Compound; Space group; Functional; Remark; Electronic DOS in a window of about ±0.4 eV centered on the Fermi energy [states/eV per atom]; Spin polarization near the Fermi level [%]; Largest local spin magnetic moment μ_spin [Bohr magnetons]
TiFe₄Au; F4̄3m; r2SCAN+rVV10; doubtful; 0.682; -49.91; 2.675